First-principles data

Within PBE, Pt<sub>2</sub>PdNiSi<sub>4</sub> (space group Pm) (+2% [001] uniaxial strain, lateral dimensions fixed) is found to have an average DOS within approximately ±0.2 eV of the Fermi level of 0.329 states/eV per atom, a strain energy of 4.218 meV/atom and a tension-positive uniaxial stress of 4.459 GPa. Within r2SCAN, Sr<sub>2</sub>AuCrO<sub>4</sub> (space group P4/mmm) (remark: not the ground state; doubtful) is found to have an average DOS within approximately ±0.2 eV of the Fermi level of 0.090 states/eV per atom and a spin polarization near E<sub>F</sub> of 48.09 %. NbPI (space group P-6m2) was studied in optB88-vdW, where its average DOS within approximately ±0.2 eV of the Fermi level equals 0.979 states/eV per atom. Within PBE, RuFe<sub>2</sub>Pt (space group P4/mmm) (remark: not the ground state) is found to have an average DOS within approximately ±0.2 eV of the Fermi level of 1.630 states/eV per atom, a spin polarization near E<sub>F</sub> of -22.02 % and a largest local magnetic moment (spin contribution) of 2.921 Bohr magnetons. Within PBE, Cd<sub>2</sub>ReC<sub>2</sub> (space group Imm2) is found to have an average DOS within approximately ±0.2 eV of the Fermi level of 0.393 states/eV per atom. PdNiGe<sub>2</sub> (space group Pmn2<sub>1</sub>) (uniaxially strained by -1% along [001]) was studied in PBEsol, where its average DOS within approximately ±0.2 eV of the Fermi level equals 0.299 states/eV per atom, its strain energy equals 0.500 meV/atom and its tension-positive uniaxial stress equals -1.124 GPa. Ta<sub>2</sub>CrN<sub>3</sub> (space group P-62m) was studied in PBE, where its average DOS within approximately ±0.2 eV of the Fermi level equals 0.283 states/eV per atom, its spin polarization near E<sub>F</sub> equals 58.21 % and its largest local magnetic moment (spin contribution) equals 1.359 Bohr magnetons. Pt2SSe3 (space group P3m1) was studied in optB88-vdW (remark: doubtful), where its average DOS within approximately ±0.2 eV of the Fermi level equals 0.202 states/eV per atom. Ni5Al3 (space group Cmmm) (on the lattice of Ni5Ga3) was studied in PBEsol, where its average DOS within approximately ±0.2 eV of the Fermi level equals 0.459 states/eV per atom. titanium(I) fluoride (space group P6<sub>3</sub>/mmc) (pressure: 10 GPa) was studied in LDA, where its average DOS within approximately ±0.2 eV of the Fermi level equals 1.008 states/eV per atom. AuCuO<sub>2</sub> (space group R-3m) was studied in LAK, where its average DOS within approximately ±0.2 eV of the Fermi level equals 0.457 states/eV per atom and its ⟨v<sub>F</sub>⟩ equals 3.432 10⁵ m/s. VTaC2 (space group P4/mmm) was studied in optB88-vdW, where its average DOS within approximately ±0.2 eV of the Fermi level equals 0.516 states/eV per atom, its ⟨v<sub>F</sub>⟩ equals 5.080 10⁵ m/s, its Hill-averaged shear modulus G<sub>H</sub> equals 216.1 GPa, its aggregate Young's modulus Y (VRH) equals 525.4 GPa, its C<sub>11</sub> equals 596.5 GPa and its C<sub>12</sub> equals 209.8 GPa. Within WC, Nb<sub>6</sub>SiAs (space group Pm-3) is found to have an average DOS within approximately ±0.2 eV of the Fermi level of 0.980 states/eV per atom. Ta<sub>2</sub>VC<sub>3</sub> (space group Immm) was studied in LDA, where its average DOS within approximately ±0.2 eV of the Fermi level equals 0.445 states/eV per atom. Within LDA, AgCu2Ge (space group Pm) (-4.5% uniaxial strain along [010]) is found to have an average DOS within approximately ±0.2 eV of the Fermi level of 0.281 states/eV per atom. PbGe<sub>3</sub> (space group R3m) was studied in PBE, where its average DOS within approximately ±0.2 eV of the Fermi level equals 0.163 states/eV per atom and its ⟨v<sub>F</sub>⟩ equals 6.032 10⁵ m/s.